DFT results

crystal  case  functional  remark  bond length F-Zr (to the adsorbate) [Å]
α-cristobalite-type SiO2(101) with a surface fluorine concentration of 4.9 × 10¹⁸ atoms m⁻²  surface F atom (bonded to Zr of the adsorbate; 0.7 Å above the adsorbate-free surface's top heavy atom) beside reacted ZrCp(NMe2)3 (split into C9H17FN2Zr (with F from the slab, with no bond to the surface) and C2H6N (on Si)), adsorption density 0.61 nm⁻²  r2SCAN+rVV10  other products may be lower  1.98